DFT results

Compound  Symmetry  Case  Method  Formation energy [eV]
FeCo2PtNi4  P-4m2  neutral Pt-on-Fe antisite, 32-atom cell, from the pure elements  PBEsol  0.00
Mo3CrN4  P-6m2  neutral point defect Vac_Cr, 32-atom simulation cell, with respect to the elemental phases  r²SCAN  1.23
zinc oxide  P4_2/mnm  neutral point defect Vac_O, +3% biaxial (001) strain, 32-atom supercell, O-rich conditions  PBEsol  3.91
Li2Mn3NbO8  C2/m  neutral O vacancy (next to 1 Li and 3 Mn), 28-atom cell, from the pure elements  PBE  3.08